Calculated properties

Task: estimate the r2SCAN+rVV10 result for C10H9IO2S in P-1.
Answer: average QTAIM atomic volume of C 10.2 Å3, average QTAIM atomic volume of H 6.5 Å3, average QTAIM atomic volume of O 16.4 Å3, average QTAIM atomic volume of S 15.4 Å3 and average QTAIM atomic volume of I 46.3 Å3

Task: estimate the r²SCAN result for TiVCrMn in P4mm.
Answer: mean interband ε″ (800–2500 nm) 32

Q: What does r²SCAN give for Au2PtIn in I-4m2?
A: The interband part of Im ε(ω) at a photon energy of 0.5 eV is 39, the interband part of Im ε(ω) at a photon energy of 0.75 eV is 33, the interband part of Im ε(ω) at a photon energy of 1 eV is 18, the interband part of Im ε(ω) at a photon energy of 1.25 eV is 13, the interband part of Im ε(ω) at a photon energy of 1.5 eV is 11 and the interband part of Im ε(ω) at a photon energy of 2 eV is 13.

Q: What does r²SCAN give for Pd4CuSn in C2/m?
A: The shear modulus is 31.5 GPa, the E is 88.7 GPa, the Poisson coefficient is 0.41, the D_calc is 11.1 g/cm^3, the inverse volume compressibility is 162 GPa and the elastic anisotropy (universal index) is 13.

Task: estimate the r2SCAN+U result for BaCr4Sb2O12 in I4/m.
Answer: me* in the ab plane 7.2 mₑ and conduction-band effective mass along c 2.0 mₑ

Task: estimate the r²SCAN result for Pb3Zr2TiO9 in P3m1.
Answer: ⟨q_Bader⟩(Pb) 1.39 e, ⟨q_Bader⟩(Zr) 2.65 e, ⟨q_Bader⟩(Ti) 2.35 e and ⟨q_Bader⟩(O) -1.31 e

Q: What does r2SCAN+rVV10 shifted to the HSE06 gap give for TlBSe4 in C2/c?
A: The long-wavelength limit of the optical refractive index n∞ is 2.67, the ε∞ is 7.13, the refractive index n (λ = 589 nm) is 3.03, the zero-frequency electronic birefringence Δn(0) is 0.419, the double refraction for 589 nm light is 0.478 and the photon energy at which the direct absorption coefficient reaches 1 μm⁻¹ is 2.23 eV.

Q: What does r²SCAN give for AgMnTaS4 in Imma?
A: The principal EFG component Vzz at the Ta site is 9.09 ×10²¹ V/m², the EFG asymmetry parameter η at the Ta site is 0.69, the abs(CQ) for Ta is 697 MHz and the highest Ta NQR frequency is 142 MHz.

Q: What does r2SCAN shifted to the HSE06 gap give for GaAsO4 in Cmcm?
A: The photon energy at which the direct absorption coefficient reaches 1 μm⁻¹ is 4.30 eV, the calculated onset–gap separation (E_onset − E_gap) is 0.29 eV, the photon energy at which the direct absorption coefficient reaches 10 μm⁻¹ is 5.72 eV, the linear absorption coefficient (direct transitions, 589 nm) is 0.00 per μm and the ideal solar conversion efficiency of a 0.5 micron thick PV cell without phonon-assisted absorption is 0.0 %.

Task: estimate the r²SCAN result for Ta3W4 in I4/mmm.
Answer: bare plasma frequency ωpl 6.67 eV, square root of the mean-square Fermi velocity 7.60 ×10⁵ m/s, interconnect figure of merit ρλ 8.86 ×10⁻¹⁶ Ω m², min. plasma freq. 5.79 eV, ωp,max 7.07 eV and ρλ along the most favorable axis 7.80 ×10⁻¹⁶ Ω m²

Q: What does r²SCAN give for SrCaLa2In4 in R-3m?
A: The cell volume per atom is 30.9 Å3/atom.

Task: estimate the r²SCAN result for Sc5Ni2Ir in I4/mcm.
Answer: Sc 3d partial density of states at the Fermi level per eV per Sc atom 0.98, Ni 3d partial density of states at the Fermi level per eV per Ni atom 0.42 and Ir 5d partial density of states at the Fermi level per eV per Ir atom 0.13

Q: What does r²SCAN give for V3Mo in Fm-3m?
A: The reflection dip wavelength λ_dip is 420 nm and the reflectivity at the dip is 53 %.

Task: estimate the r²SCAN result for Sc3AsSe2 in C2/m.
Answer: worst-axis resistivity scaling figure of merit ρ0 × λ 18.7 ×10⁻¹⁶ Ω m²

Q: What does r2SCAN shifted to the HSE06 gap give for Sr5Al2F16 in Ccce?
A: The photon energy at which the direct absorption coefficient reaches 1 μm⁻¹ is 9.46 eV, the calculated onset–gap separation (E_onset − E_gap) is 0.17 eV, the photon energy at which the direct absorption coefficient reaches 10 μm⁻¹ is 10.35 eV, the linear absorption coefficient (direct transitions, 589 nm) is 0.00 per μm and the ideal solar conversion efficiency of a 0.5 micron thick PV cell without phonon-assisted absorption is 0.0 %.

Q: What does r²SCAN give for La2ZnAl in P4/mmm?
A: The Re εr at 633 nm wavelength is -2.5 and the Im(ε) at 633 nm is 23.

Task: estimate the r2SCAN+rVV10 result for EuSc2Te4 in P2/m.
Answer: ΔEf -1.57 eV atom⁻¹

Q: What does r2SCAN+rVV10 give for Na4Sc3UTe8 in R-3m?
A: The electron density-of-states effective mass is 1.4 mₑ, the effective DOS Nc (T = 300 K) is 4.4e+19 per cm³, the energy difference from the first conduction band to the next with the same spin is 0.00 eV, the hole effective mass is 16 mₑ, the valence-band density-of-states effective mass is 7.7 mₑ and the Nv at 300 K is 5.4e+20 per cm³.

Task: estimate the r2SCAN+rVV10 result for C13H17ClN4O3 in P-1.
Answer: cell volume per atom 8.8 Å3/atom

Q: What does r2SCAN+rVV10 give for YInCl4 in C2/c?
A: The ⟨q_Bader⟩(Y) is 2.19 e, the ⟨q_Bader⟩(In) is 0.81 e and the ⟨q_Bader⟩(Cl) is -0.75 e.

Task: estimate the r2SCAN+rVV10 result for monoclinic silicon monoarsenide.
Answer: electron effective mass me* at 11° from the (001) normal 0.27 mₑ, electron effective mass along [010] 0.41 mₑ and me* at 11° from a 0.76 mₑ

Q: What does r²SCAN give for La2PdZn3Ge4 in P-4m2?
A: The reflectivity at 450 nm is 57 %, the reflectivity at 550 nm is 59 %, the reflectivity at 633 nm is 59 % and the reflectivity at 650 nm is 60 %.

Q: What does r²SCAN give for La3NiIn in C2/m?
A: The interband part of Im ε(ω) at a photon energy of 0.5 eV is 77, the interband part of Im ε(ω) at a photon energy of 0.75 eV is 48, the interband part of Im ε(ω) at a photon energy of 1 eV is 36, the interband part of Im ε(ω) at a photon energy of 1.25 eV is 32, the interband part of Im ε(ω) at a photon energy of 1.5 eV is 27 and the interband part of Im ε(ω) at a photon energy of 2 eV is 22.

Task: estimate the r²SCAN result for CuZn5 in Pmma.
Answer: Cu 3d orbital occupancy per atom 9.8, normalized first moment of the occupied Cu 3d projected density of states about EF -3.46 eV, Zn 3d orbital occupancy per atom 10 and normalized first moment of the occupied Zn 3d projected density of states about EF -8.06 eV